Calculated properties

Fe<sub>5</sub>Al<sub>3</sub> [Cmmm] by PBEsol+DMFT -> largest lasting moment of a d shell in the paramagnet 2.067 μB, largest instantaneous moment of a d shell 2.442 μB
Ga<sub>4</sub>PBi<sub>3</sub> [R3m] by PBEsol -> computed band gap 0.0 eV
La<sub>4</sub>Ir<sub>3</sub>Zn [Pmm2], +1.5% axial strain in the [100] direction by SG4 -> density of states within about 0.2 eV of the Fermi level 0.649 states/eV per atom, energy relative to the unstrained cell 0.979 meV/atom, uniaxial stress, positive in tension 0.839 GPa
LiMgCoPb [F-43m] by LDA (remark: doubtful) -> largest spin moment on one atom 0.000 μB
MgTi2N [C2/m] by r²SCAN -> energy of formation -1.0 eV/atom
Co<sub>3</sub>Pt<sub>4</sub>Cu [P4/mmm] by r²SCAN -> transverse speed of sound in a polycrystal 2.383 km/s, elastic Debye temperature 334.9 K
NiPd<sub>3</sub>Au<sub>3</sub>Al [C222] by SevenNet-0 (machine-learned potential) (remark: doubtful: it relaxed to a cell whose proportions differ from the given one's by over 8%) -> volume 16 Å³/atom
Mg<sub>2</sub>CdZnS<sub>4</sub> [Cm], ordered Cm structure by PET-OMat-S (machine-learned potential) -> shear modulus (Hill average) 21.55 GPa, Young's modulus (Hill average) 57.40 GPa, highest zone-centre vibration of the computed cell 383.3 cm⁻¹, energy relative to the R3m order -9.228 meV/atom, Poisson's ratio (Hill average) 0.332, longitudinal speed of sound in a polycrystal 5.178 km/s
Ag<sub>3</sub>RhCo<sub>6</sub> [P3m1], in the Ir<sub>3</sub>RhCo<sub>6</sub> lattice by HSEsol -> net moment 1.2 μB/atom
PdAl<sub>2</sub> [Fm-3m], biaxially strained by -0.5% in the (110) plane by HSE12s -> volume 17 Å³/atom
Nb<sub>4</sub>CdGaC<sub>2</sub> [P-6m2], in the Nb<sub>4</sub>InGaC<sub>2</sub> lattice by r²SCAN -> density of states within about 0.2 eV of the Fermi level 0.382 states/eV per atom
WSi<sub>8</sub> [I4/mmm] by SG4 -> volume 14 Å³/atom
β-quartz-type AlPO<sub>4</sub> by r²SCAN -> energy of formation -2.9 eV/atom; vs observed: AlPO4 (α, berlinite): formation enthalpy = -1733.8 kJ/mol, or -2.995 eV/atom (298.15 K)
HgZn<sub>4</sub>S<sub>2</sub>Te<sub>3</sub> [R3m] by PBE0 -> computed smallest direct gap 0.932 eV
CaPtInSn [Cmc2<sub>1</sub>], P = 2 GPa by r²SCAN -> volume 22 Å³/atom
Be<sub>4</sub>FeGe [F-43m], in the Be<sub>4</sub>FeSi lattice by BEEF-vdW -> bulk modulus 196 GPa